Simulation summary

1T-vanadium diselenide by r2SCAN+rVV10 → exfoliation energy per unit area without the van der Waals term 5.2 meV Å⁻²
hafnium tritelluride (space group P2₁/m, no. 11) by r2SCAN+rVV10 → exfoliation energy per unit area without the van der Waals term 6.6 meV Å⁻²
SiSe (space group Pnma) by r2SCAN+rVV10 → exfoliation energy per unit area without the van der Waals term 14.2 meV Å⁻²
CoMoTeO₆ (space group P2₁2₁2, no. 18) by r2SCAN+U+rVV10 → exfoliation energy per unit area without the van der Waals term 14.9 meV Å⁻²
NiV₂S₄ (space group P-3m1, no. 164) by r2SCAN+rVV10 → exfoliation energy per unit area without the van der Waals term 5.4 meV Å⁻²
TiTe₅ (space group Cmcm, no. 63) by r2SCAN+rVV10 → exfoliation energy per unit area without the van der Waals term 4 meV Å⁻²